Formula; System; Functional; Remark; Lattice thermal conductivity reduction at room temperature [%]; Additional thermal resistivity at room temperature [m K/kW]
4H-silicon carbide; interstitial tungsten atom (Wᵢ), 4H, charge q = 0, n_def = 1 × 10²⁰ cm⁻³, isotropic average; r2SCAN + T-matrix and Boltzmann transport; this method missed its lab check; 77; 7.6
diamond (carbon); interstitial sodium atom (Naᵢ), N_defect = 1e20 cm^-3, charge state +1, free-carrier scattering omitted; PBEsol (partly with r2SCAN force constants) + T-matrix and Boltzmann transport; "the same calculation in r2SCAN missed its lab check on dopants that give free carriers; from a small supercell, whose images affect the defect strongly"; 75; 1.3